DFT results

According to r²SCAN+rVV10, anatase-type TiO₂ with Ti-site co-doping by 1 Be and 2 Sb per 16 formula units (lowest arrangement found, stress-free, space group P1) (remark: not checked against measurements) has an oxygen character of the valence-band-edge states of 0.96 and a fractional contribution of titanium to the conduction band edge of 0.97.

At the r²SCAN+rVV10 level, rutile-phase TiO₂ containing 1 V in place of Ti and 1 N in place of O per 16 formula units (lowest arrangement found, stress-free, space group Cm) (remark: not checked against measurements) shows an oxygen character of the valence-band-edge states of 0.86, a nitrogen character of the valence-band-edge states of 0.06, a fractional contribution of vanadium to the conduction band edge of 0.48, a fractional contribution of titanium to the conduction band edge of 0.44 and a fractional contribution of oxygen to the conduction band edge of 0.07.

According to r²SCAN+rVV10, Pb-doped SrTiO₃ perovskite (4 Pb replacing Sr per 8 f.u.) (one quasi-random cell, stress-free, space group P42mc) (remark: not checked against measurements) has an oxygen character of the valence-band-edge states of 0.65, a lead character of the valence-band-edge states of 0.32 and a fractional contribution of titanium to the conduction band edge of 0.96.

At the r²SCAN+rVV10 level, perovskite SrTiO₃:Ba,Zr (4 Ba_Sr + 4 Zr_Ti per 8 f.u.) (one quasi-random cell, stress-free, space group P1) (remark: not checked against measurements) shows an oxygen character of the valence-band-edge states of 0.97, a fractional contribution of titanium to the conduction band edge of 0.81, a fractional contribution of zirconium to the conduction band edge of 0.09 and a fractional contribution of oxygen to the conduction band edge of 0.08.